Computed values

Crystal & Symmetry & Case & Theory & Substitution energy [eV] \\
\hline
PtS & P4$_{2}$/m & platinum-site silver (Ag$_{\mathrm{Pt}}$) (site 2 of 3), substitution level 1/16 & r2SCAN+rVV10 & 1.05 \\